DFT results

The reaction GeH2(g) + H* → GeH3* (insertion in a surface bond) at a surface Ge atom on Ge(110)-H surface (periodic surface cell, 1.36 nm²) was studied in HSE06-D3(BJ)//r2SCAN+rVV10 (remark: not checked against measurements), where its activation energy from the adsorbed state equals 0.10 eV, its TS energy vs. separated reactants equals -0.93 eV and its Ea,rev equals 1.46 eV.

subsurface interstitial F under the Al/Rh-terminated RhAl(110) surface (1.3 F atoms/nm², most stable site 2.15 to 4.3 Å deep) was studied in RPBE on rescaled rev-vdW-DF2 geometries (remark: the same calculation in rev-vdW-DF2 missed its lab check on pure metals; reference state: has an imaginary mode, so a lower structure may lie near), where its energy difference ΔE with respect to F at the surface adsorption site equals 4.73 eV.

Within r2SCAN meta-GGA, a (111)-oriented NaCl surface in Fm3̄m (16.2 Å slab with stepped termination, surface cell a = 7.92 Å, b = 7.92 Å, γ = 60°, one of its two surfaces, Cl site at depth 1.31 Å from the outermost atom) (remark: may depend on the slab's thickness) is found to have a net Bader charge of -0.88 e and a shortest Cl-Na interatomic distance of 2.583 Å.

An O atom (neighbours Ga at 1.83 Å (which has 4 O), Zn at 2.05 Å (4 O), In at 2.10 Å (6 O), Ga at 2.25 Å (5 O)) in amorphous oxide with a metal composition of In:Ga:Zn = 2:1:1 (pristine structure from quench run 6) was studied in HSE06 ΔSCF on r2SCAN geometries (remark: not checked against measurements; a learned potential made the glass), where its O 1s chemical shift in binding energy, referenced to the average of all O sites in the defect-free film equals 0.00 eV.

The point defect Hᵢ in zincite (ZnO) (direction-averaged, q = +1, n_def = 1e20 cm⁻³, carrier-phonon scattering not included) was studied in PBEsol (partly with r2SCAN force constants) + T-matrix and Boltzmann transport (remark: the same calculation in r2SCAN missed its lab check on dopants that give free carriers; the defect's scattering is probably a little low; rough, as an atom is too loosely held to be harmonic), where its relative decrease in lattice thermal conductivity κL at 300 K equals 40 % and its excess thermal resistivity at 300 K equals 15 m K/kW.

Within ωB97X-D3(BJ), gaseous TaCl4Br (name: bromotetrachlorotantalum) is found to have a length of the shortest bond between central Ta and ligand Cl of 2.268 Å, a longest Ta(center)–Cl(ligand) distance of 2.311 Å, a Ta–Br interatomic distance of 2.415 Å, a narrowest Br–Ta–Cl angle of 90 degrees, a maximum bond angle θ(Br-Ta-Cl) of 120 degrees and a smallest Cl–Ta–Cl bond angle of 90 degrees.

the reaction Si3H8* + Br* → SiH3SiH2SiH2* + HBr* on Si-terminated Mo3Si(110) was studied in optB88-vdW//rev-vdW-DF2 (remark: the same calculation in rev-vdW-DF2 missed its lab check), where its E_act vs. separately adsorbed reactants equals 1.11 eV.

Within r2SCAN ΔSCF on HSE06 geometries, the mean line of the regular O atoms inside the β-Ga2O3 in a stack of amorphous SiO2 on β-Ga2O3(010) (remark: one small model of the interface) is found to have a core-level O 1s binding energy (from the valence band maximum of β-Ga2O3, calibrated to one measured line) of 528.72 eV.